According to r2SCAN+rVV10, chlorine adatom on a clean iridium (111) surface (θ = 0.98 nm⁻²) has a shortest bond length between an Cl atom of the adsorbate and an Ir atom of the surface of 2.47 angstrom.